DFT results

an N vacancy with added OH near the interface of Si3N4 on the polar faces of GaN (depth 1.4 Å in the GaN, Ga-polar (0001) face against Si3N4, interface 1) was studied in DFT (r2SCAN) (remark: one site in one model; the passivant doesn't stay bonded at the defect; not checked against measurements), where its binding energy (positive if bound) relative to a free OH radical, charge 0 before and after equals 5.52 eV and its binding energy of OH (positive for bound) referenced to the free OH radical, E_F at the conduction-band minimum of GaN equals 5.52 eV.
the Ge_2O≡Ge• dangling bond with added OH, near the GeO2/Ge(001) interface (d_int = 0.8 Å (in Ge, from interface #1)) was studied in HISS (remark: one site in one model; the site was built around H, so may be tight; a lower structure may be missing; the passivant also bonds to other atoms; its depth differs with its charge; not checked against measurements), where its binding energy (positive if bound) relative to a free OH radical, charge 0 before and after equals 3.79 eV, its binding energy (positive if bound) relative to a free OH radical, Fermi level at the VBM of Ge equals 3.72 eV, its binding energy of OH relative to the free radical (positive = bound), Fermi energy at the Ge gap centre equals 3.79 eV and its E_b (>0 bound, free OH radical reference) with E_F at the CBM of Ge equals 3.38 eV.